First-principles data

* LiSrH3 in Pm-3m, #221, lattice parameters set to LiBaH3 values: HSE06@PBE calculated smallest direct gap 4.054 eV